Simulation summary

B20 FeSi, -4.5% axial strain along [111] at fixed cross-section by PBEsol -> mean distance to the nearest neighbour 2.232 Å, shortest distance from Fe to its first shell of neighbours 2.187 Å, longest distance from Fe to its first shell of neighbours 2.711 Å